Calculated properties

When ordered Ta0.5Nb0.5I3Br (C2, no. 5) is calculated with r2SCAN+rVV10, the E_mix (ref. TaI3Br and NbI3Br, both C2/m) is -2.135 meV atom⁻¹.

We ran r²SCAN on BaAuZnGa2 (100) (I-4m2, no. 119) (9.2 Å film) and found that its DOS within ~0.2 eV of E_F is 0.538 states/eV per atom.

We ran HISS on a substitutional Bi impurity at the Si site (Bi_{Si}) in A15 Nb3Si (Pm-3n, no. 223) (1 in 16) and found that its DOS within ~0.4 eV of E_F is 0.729 states/eV per atom.

When a neutral Pd vacancy (next to 4 Ge, 4 Ni, 4 Pd and 1 Si) in Pd2Ni2GeSi (P4mm) (24-atom cell) is calculated with HSE, the DOS within ~0.4 eV of E_F is 0.176 states/eV per atom.

We ran r2SCAN+D3(BJ) on hafnium(IV) telluride (P63mc, no. 186) and found that its a is 3.968 angstrom and its c-axis lattice parameter is 13.77 angstrom.

When Ru substituting for Co in Ir3Co (P-6m2) (1 in 9) is calculated with r²SCAN, the a is 2.701 angstrom, the c-axis lattice parameter is 8.620 angstrom, the doped-site bond distance d_avg, averaged over the 12 nearest neighbours is 2.662 angstrom and the relative variation of the volume per atom is 0.507 %.

We ran r²SCAN on a substitutional Au impurity at the Cu site (Au_{Cu}) (site 2 of 3) in AgCu7 (Fmmm, no. 69) (1 in 28) and found that its a is 5.215 angstrom, its b is 7.289 angstrom, its c-axis lattice parameter is 10.45 angstrom, its doped-site bond distance d_avg, averaged over the 12 nearest neighbours is 2.646 angstrom and its relative variation of the volume per atom is 1.685 %.

When SmRh2B2C (I4/mmm, no. 139) is calculated with HSE, the calculated bandgap energy is 0.00 eV.

When a substitutional Mg impurity at the Ag site (Mg_{Ag}) in La5Ag2Sb (I4/mcm, no. 140) (1 in 8) is calculated with vdW-DF2 (remark: doubtful: it includes the strain energy of another functional's geometry), the substitutional energy is 0.65 eV.

When HgZn4STe4 (R3m) is calculated with HSE, the formation enthalpy is -0.55 eV atom⁻¹.

When a neutral vacancy on the Al sublattice (V_{Al}) in ordered Sc2CuGa0.5Al0.5 (R-3m, no. 166) (32-atom cell, from the pure elements) is calculated with HSE (remark: doubtful: it includes the strain energy of another functional's geometry), the defect formation energy is 2.18 eV.

We ran PET-OMat-S (machine-learned potential) on ordered Cd0.25Zn0.75S0.5Se0.5 (Cm, no. 8) and found that its lowest zone-center optical phonon frequency (negative if imaginary) is 51.87 cm-1.

We ran TM on a substitutional Se impurity at the Sb site (Se_{Sb}) (site 1 of 3) in ordered AlAs0.5Sb0.5 (Cm, no. 8) (1 in 8) and found that its DOS within ~0.4 eV of E_F is 0.281 states/eV per atom.

We ran optPBE-vdW on Ca4Ag2Ga (10-11) (R-3m, no. 166) (8.8 Å film) and found that its calculated bandgap energy is 0.00 eV.

When a neutral vacancy on the Zr sublattice (V_{Zr}) (next to 5 Ge, 6 Pd and 4 Zr) in ZrPdGe (P21/m, no. 11) (36-atom cell, from the pure elements) is calculated with GGA-PBEsol, the defect formation energy is 3.41 eV.

We ran r²SCAN on rutile-type calcium dichloride (101) (3.5 Å film) and found that its ionization potential is 7.00 eV.

We ran OFR2 on a substitutional Sn impurity at the Bi site (Sn_{Bi}) in LaCu2BiO2Te2 (P4mm, no. 99) (1 in 4) (remark: doubtful: it includes the strain energy of another functional's geometry) and found that its substitutional energy is -0.27 eV.

When Mg2Rh (10-10) (P-62m, no. 189) (6.5 Å film) is calculated with r²SCAN, the workfunction is 4.01 eV.

When CaGa2SiN4 (100) (I-42m, no. 121) (9.8 Å film) is calculated with TASK, the ionization potential is 5.29 eV.

We ran GGA-PBEsol on scandium(II) oxide (P63/mmc, no. 194) and found that its DOS within ~0.4 eV of E_F is 0.315 states/eV per atom.

When Ti2Pt3Zn (C2/m, no. 12) is calculated with WC, the net magnetization is 0.10 Bohr magnetons per atom.

We ran HSE on a sheet of V2MnBr6 (C2/m, no. 12) (1 layer) (remark: not the ground state) and found that its ionization potential is 6.40 eV.

We ran PBEsol+D3 on the (10-11) surface of MgZn2N2 (P-3m1) (10.2 Å film) and found that its conduction band minimum below the vacuum level is 3.27 eV.

We ran r2SCAN+SOC on YPt2Cu (I4/mmm, no. 139) and found that its DOS within ~0.2 eV of E_F is 0.308 states/eV per atom and its average electron speed at the Fermi level is 6.484 10⁵ m/s.